Calculated properties

crystal; case; method; remark; ΔE_bulk of the parent phase relative to the m-phase (P21/c) [meV per cation]
slab model of the tetragonal ZrO2 (001) surface (P42/nmc, free-standing, 8 cation layers); Miller indices based on a 3.6 × 3.6 × 5.2 Å unit cell, relaxed in-plane lattice constants, areas taken before relaxation, unpassivated; PBEsol on r2SCAN+rVV10 geometries; not checked against measurements; 78.7
a free-standing (001) film of 6 cation layers cut from polar orthorhombic (Pca21) Hf0.5Zr0.5O2; polar axis c, Hf and Zr in alternate planes, with 1 H2O taken up on each face per 26 Å² cell, faces named by its polarization as cut; PBEsol on r2SCAN+rVV10 geometries; not checked against measurements; 55.8
substrate-free HfO2 film with a thickness of 4 cation layers, cut parallel to the (011) plane of the polar Pca21 crystal; without surface passivation, polar axis along [001]; HSE06 on r2SCAN+rVV10 geometries; not checked against measurements; 72.4